Computed values

With r2SCAN+rVV10//rev-vdW-DF2, we obtain for the Mo(CH3C(CH2)(CH3)N) surface species on the (111) facet of Mo (remark: the same calculation in rev-vdW-DF2 missed its lab check) a formation energy (against Mo(s), CH4(g), NH3(g) and H2(g)) of 2.02 eV.
With r2SCAN + T-matrix and Boltzmann transport, we obtain for a Sc dopant on a Si site in β-SiC (charge -1, defect conc. 1E20 cm-3, w/o free-carrier scattering) (remark: this method missed its lab check on dopants that give free carriers) a mean phonon-defect scattering rate from the mass change alone (2 THz) of 0.025 ns⁻¹, a mean phonon-defect scattering rate from the mass change alone (3 THz) of 0.14 ns⁻¹, a mean phonon-defect scattering rate from the mass change alone (4 THz) of 0.56 ns⁻¹, a mean phonon-defect scattering rate from the mass change alone (6 THz) of 5.3 ns⁻¹, a mean phonon-defect scattering rate from the mass change alone (8 THz) of 38 ns⁻¹ and a mean phonon-defect scattering rate from the mass change alone (12 THz) of 29 ns⁻¹.
Calculations on polar orthorhombic (Pca21) Hf0.5Zr0.5O2 with Ca on 9.38% of the cation sites and compensating vacancies on 4.69% of the O sites (stress-free, one quasi-random Zr15Hf14Ca3O61 cell, uniform polarization reversal with oxygen crossing the cation planes, through Pbcm) with HSE06 on r2SCAN+rVV10 geometries (remark: a more distorted form of the stress-free polar phase is lower) yield a calculated band gap (at the transition state) of 4.8 eV.
Calculations on the band of the bend of CH bonded to two C and Hf (the 5th highest in wavenumber of 6 such; 2 modes per cell) at the reacting site after the step Si-H* + HfCp(NMe2)3 → Si-Hf(C5H5)(NMe2)2* + HNMe2 on Si(100)-(2×1), with one H on each dimer atom (1.2 nm² cell) with r2SCAN+rVV10 (remark: the product may have lower forms) yield a harmonic wavenumber (intensity-weighted mean) of 906 cm-1.
Calculations on the gas-phase ion-pair formation e⁻ + Ni(CO)3(CNMe) → Ni(CO)2(CNMe)⁻ + CO⁺ + e⁻ (CNMe: methyl isocyanide) with PBE0-D3(BJ)//ωB97X-D3(BJ) (remark: not checked against measurements) yield a thermochemical threshold energy at 0 K of 14.41 eV.
With HSE06-D3(BJ)//r2SCAN+rVV10 with a CCSD(T) cluster correction, we obtain for the etch step (*O)3SnF + HF(g) + H2O(g) → (*O)2SnF2···*OH + H2O(g) (HF adding across the Sn-O back bond, with H2O as the proton's relay; Sn in place of the reacting Si atom) on (101) surface of α-cristobalite SiO2 with a single-silanol density of 4.9 nm⁻² (computational cell spanning 1.63 nm² in the surface plane) (remark: not checked against measurements) a co-adsorption energy of both molecules before reaction (negative if bound) of -1.53 eV, a reaction energy (from the separated reactants to the separated products) of -0.68 eV, a reaction energy (from the separated reactants to the adsorbed products, before desorption) of -1.38 eV and a desorption energy of the gaseous product of 0.70 eV.
With r2SCAN, we obtain for a Zn atom (bonded to 4 O; 3.07 Å from the defect) at an O vacancy (charge 0; the missing O was bonded to 2 In and 2 Zn; nearest metals In at 1.4 Å, Zn at 1.8 Å, Zn at 2.6 Å, In at 2.6 Å and Zn at 3.1 Å) in amorphous oxide with a metal composition of In:Ga:Zn = 5:1:3 (remark: not checked against measurements; a learned potential made the glass; with the core hole its sign may differ) an initial-state Zn 1s binding-energy shift (relative to its element's mean in the defect-free film) of -0.11 eV and an initial-state Zn 1s binding-energy shift (relative to the same atom without the defect) of 0.10 eV.
Calculations on the gas-phase dissociative ionization e⁻ + AlH(NMe2)2 → Al(NMe2)2 + H⁺ + 2 e⁻ with CCSD(T)//ωB97X-D3(BJ) (remark: not checked against measurements) yield a thermochemical threshold energy at 0 K of 17.31 eV.
Calculations on the gas-phase dissociative electron attachment e⁻ + NbF5(OH2) → NbF5⁻ + H2O with ωB97M-V//ωB97X-D3(BJ) (remark: not checked against measurements) yield a thermochemical threshold energy at 0 K of -1.15 eV.
With r2SCAN+rVV10, we obtain for an O atom (bonded to C, and to Ta of the surface) of intact adsorbed HCOOH on uncovered, distorted (100) face of TaN in its cubic phase (θ = 0.65 nm⁻²) (remark: the thin slab distorts; the surface is metastable, as it has a lower form; at best metastable, as a reacted form is lower) a bond length O-C of 1.33 Å, a bond length O-Ta (to the surface) of 2.09 Å and a height above the adsorbate-free surface's top heavy atom of 1.5 Å.
With PBEsol ΔSCF on r2SCAN+rVV10 geometries, we obtain for an N atom (in H3N2; bonded to 2 H and N, and to Rh of the surface) of the adsorbed product of the step N2H4 → NHNH2* + H* (N2H4 dissociates at a bond to H) on bare Rh(111) (coverage 1.01 per nm²) (remark: not checked against measurements; the product may have lower forms) a core-level N 1s binding-energy shift (relative to N bonded to 2 H and N in gaseous N2H4, after adding the adsorbate-free surface's work function) of -0.16 eV.
Calculations on wurtzite AlN with 8.33% B on the cation sublattice ((0001) film, +3% biaxial strain, Al44B4N48 SQS cell, homogeneous polarization switching via the h-BN-like structure) with PBEsol (remark: not checked against measurements) yield a switching barrier of 210.7 meV per formula unit and an energy of the reversed state relative to the start, with the dopants left in place of 0.1 meV per formula unit.
Calculations on the reaction (O)2Hf(C5H5)(NMe2)* + H2O → (O)2Hf(C5H5)(OH)* + HNMe2 (co-reactant's ligand exchange; following O-H* + HfCp(NMe2)3 → O-Hf(C5H5)(NMe2)2* + HNMe2 and then O-H* + O-Hf(C5H5)(NMe2)2* → (O)2Hf(C5H5)(NMe2)* + HNMe2; the grafted Hf is bonded to three O of the surface) on monoclinic HfO2(-111) ALD starting surface with 2.3 terminal hydroxyls and 2.3 bridging hydroxyls (OH) per nm² (cell cross-section 1.31 nm² parallel to the surface) with r2SCAN+rVV10 (remark: not checked against measurements) yield an adsorption energy before reaction (negative if bound) of -1.30 eV, a reaction energy (from the separated reactants to the separated products) of -0.58 eV, a reaction energy (from the separated reactants to the separated products, at the best site found) of -0.72 eV, a reaction energy (from the separated reactants to the adsorbed products, before desorption) of -1.87 eV and a desorption energy of the gaseous product of 1.29 eV.
Calculations on the gas-phase dissociative ionization e⁻ + MnBr → Mn + Br⁺ + 2 e⁻ with ωB97M-V//ωB97X-D3(BJ) (remark: not checked against measurements; includes a large, rough spin-orbit shift) yield a thermochemical threshold energy at 0 K of 14.38 eV.
With r2SCAN, we obtain for substitutional Cl on Ni sites at the Σ3 (111)[1-10] STGB in CsCl-structured NiAl (GB solute coverage = 3.52 atoms nm⁻²) (remark: the solute changed the boundary's structure) a shortest Cl-Ni distance of 2.19 Å, a shortest Cl-Al distance of 2.40 Å, a Bader charge of the Cl solute of -0.91 e and an expansion normal to the boundary, relative to the clean one of 0.60 Å.
With rev-vdW-DF2, we obtain for Nb(110) with one Nb atom 2.2 Å below the surface replaced by P (remark: this method missed its lab check on pure metals) a substitution energy (P taken from gaseous PH3 minus 3/2 H2, Nb returned to solid Nb) of -1.04 eV and a segregation energy (from the like site 4.6 Å deep, negative if this site is favored) of 0.49 eV.
With r2SCAN-D4//ωB97X-D3(BJ), we obtain for the gas-phase dissociative ionization e⁻ + AlMe2(NiPr2) → AlMe2⁺ + NiPr2 + 2 e⁻ (remark: not checked against measurements) a thermochemical threshold energy at 0 K of 9.93 eV.
With harmonic transition-state theory on rev-vdW-DF2, we obtain for *CH3F → *CH3 + *F on RuAl(100) (Al-terminated) (remark: this method missed its lab check on barriers; a structure isn't fully relaxed) a log10 of the forward rate constant in s⁻¹ (200 °C) of 10.3, a log10 of the forward rate constant in s⁻¹ (300 °C) of 10.8, a log10 of the forward rate constant in s⁻¹ (400 °C) of 11.2, a log10 of the backward rate constant in s⁻¹ (300 °C, per site at unit coverages) of -13.7 and a log10 of the reaction probability per collision from the gas (300 °C) of -1.6.
Calculations on a Ga atom (bonded to 5 O; 3.93 Å from the defect) at an O vacancy (charge +2; the missing O was bonded to 2 In and 1 Ga; nearest metals In at 2.4 Å, In at 2.5 Å, Ga at 2.9 Å, Ga at 3.0 Å and Zn at 3.1 Å) in a-InGaZnO4 (low density, 5.53 g/cc) with r2SCAN (remark: not checked against measurements; a learned potential made the glass; without the cell's charged background, about 0.2 eV higher per unit of positive charge; with the core hole its sign may differ) yield an initial-state Ga 1s binding-energy shift (relative to its element's mean in the defect-free film) of -0.15 eV and an initial-state Ga 1s binding-energy shift (relative to the same atom without the defect) of 0.05 eV.
Calculations on As on a lattice site in alpha-Ge (at the chemical-potential limit giving the lowest formation energy, Δμ(As) = -0.12 eV, Δμ(Ge) = 0 eV (elemental references)) with r2SCAN with HSE06 band edges (remark: an unsure finite-size correction; not checked against measurements) yield a formation energy with Fermi level at valence band top (charge +1) of 0.18 eV, a formation energy with Fermi level at valence band top (charge -1) of 2.29 eV and a formation energy with Fermi level in mid gap of 0.56 eV.
With PBEsol, we obtain for (La,Ce):Hf0.5Zr0.5O2, tetragonal P42/nmc, 12.5% La plus 6.25% Ce cation-site substitution with compensating vacancies on 3.12% of O sites (0 GPa, Hf13Zr13La4Ce2O62 quasirandom supercell, single configuration) (remark: the same calculation in r2SCAN+rVV10 missed its lab check; the tetragonal cell is distorted, and is tetragonal only on average) a mean static permittivity (at fixed strain) of 33.7, a lowest principal static permittivity (at fixed strain) of 26.4, a middle principal static permittivity (at fixed strain) of 34.3 and a highest principal static permittivity (at fixed strain) of 40.5.
With PBE0-D3(BJ)//ωB97X-D3(BJ), we obtain for the gas-phase reaction HfCpCl3 + SiH3OSiOSiH3 → Hf(SiCl(OSiH3)2)CpCl2 (second reactant: a molecular model of a twofold Si, which is a silylene; surface modeled: silica) (remark: not checked against measurements) a reaction enthalpy at 298 K of -80.0 kJ/mol.
With rev-vdW-DF2, we obtain for the reaction CH2NH* → CH2* + NH* on Si-terminated CoSi2(111) (remark: the barrier may be too low, as DFT didn't follow the whole path) a C-N distance in the transition state (breaking bond) of 2.14 Å, a magnitude of the transition state's imaginary frequency (rigid slab) of 233 cm-1, a net Bader charge on the adsorbate in the transition state of -1.62 e and a zero-point correction to the forward barrier of -0.11 eV.
With r2SCAN, we obtain for an O atom (bonded to 3 In and 1 Ga; 3.92 Å from the defect) at an O vacancy (charge 0; the missing O was bonded to 3 In and 1 Ga; nearest metals In at 2.1 Å, In at 2.1 Å, Ga at 2.2 Å, In at 2.4 Å and In at 2.6 Å) in amorphous oxide with a metal composition of In:Ga:Zn = 3:1:1 (remark: such values missed their lab check; a learned potential made the glass; it may ionize in a larger cell) a quadrupole coupling C_Q of ¹⁷O of 1.98 MHz and a field-gradient asymmetry η of 0.42.
Calculations on a free-standing 1.06 nm diameter [100] nanowire of RhSi in P213 (32 atoms per repeat, as Rh16Si16, 300 K, current along the wire, by projection on atomic spheres) with r2SCAN yield a share of the ballistic conductance (on the undercoordinated atoms) of 66.0 %.
With PBE0-D3(BJ), we obtain for gaseous Ga(NMe2)2(OH) a Ga-N distance (centre to ligand) of 1.810 Å, a Ga-O distance (centre to ligand) of 1.786 Å, an intrinsic atomic orbital charge on the central Ga of 1.06 e and a Bader charge on the central Ga of 1.73 e.
Calculations on Hf(NMe2)4 adsorbed on bare monoclinic WO3(001) (molecularly adsorbed at 0.92 per nm²) with r2SCAN+rVV10 (remark: the gap nearly closes, so it's sensitive to the cell and method) yield a shortest bond from adsorbate N to surface W of 2.41 Å, a shortest bond from adsorbate Hf to surface O of 2.18 Å, a largest change in Hf-N bond length on adsorption of 0.241 Å, a largest change in C-N bond length on adsorption of 0.040 Å and a largest change in C-H bond length on adsorption of -0.012 Å.
With scalar-relativistic CCSD(T), we obtain for a neutral He atom interacting with a neutral Ir atom in vacuum (lowest electronic state found, relative to the separated-atom limit) (remark: not checked against measurements; lacks spin-orbit coupling, which matters here) an interaction energy (1.2 Å apart) of 5.497 eV, an interaction energy (1.3 Å apart) of 3.232 eV, an interaction energy (1.4 Å apart) of 2.050 eV, an interaction energy (1.6 Å apart) of 1.244 eV, an interaction energy (1.8 Å apart) of 0.910 eV and an interaction energy (2 Å apart) of 0.644 eV.
Calculations on the O primary knock-on atom (PKA) in Al2O3 (corundum lattice, 190-atom box at 0 K, 35.7 eV transferred to an atom with 4 bonds to Al, knock-on direction roughly 3° from [0001], 49° from heading straight at a bonded atom, O atom 4.3 Å ahead lying 0.3 Å off the initial line of flight, single simulation) with r2SCAN molecular dynamics yield a potential energy over the perfect crystal's (at 28.11 fs) of 22.38 eV, a potential energy over the perfect crystal's (at 41.17 fs) of 25.81 eV, a potential energy over the perfect crystal's (at 63.27 fs) of 24.27 eV, a potential energy over the perfect crystal's (at 94.27 fs) of 22.37 eV, a potential energy over the perfect crystal's (at 141.71 fs) of 20.79 eV and a potential energy over the perfect crystal's (at 209.09 fs) of 19.27 eV.
With harmonic transition-state theory on optB88-vdW//rev-vdW-DF2, we obtain for the reaction SiF2N(CH3)2* → N(CH3)2* + SiF2* on Ni-terminated δ-Ni2Si(100) (axes b < a < c) (remark: the same calculation in rev-vdW-DF2 missed its lab check on barriers; a lower minimum than the products' lies just after the saddle) a log10 of the backward rate constant in s⁻¹ (300 °C, per site at unit coverages) of 8.1.
With ωB97X-D3(BJ), we obtain for the vapor-phase ligand metathesis of Co(CH2CHCH2)(CO)3 with AlCl3 giving CoCl(CO)3 and Al(CH2CHCH2)Cl2 a reaction entropy at 298 K and 1 bar of 62.4 J/(mol K) and a zero-point contribution to the reaction enthalpy of -11.7 kJ/mol.
With ωB97M-V//r2SCAN+rVV10, we obtain for O3 adsorbed on bare monoclinic ZrO2(-111) (coverage 0.75 per nm², intact) an adsorption energy (negative if bound) of -1.41 eV.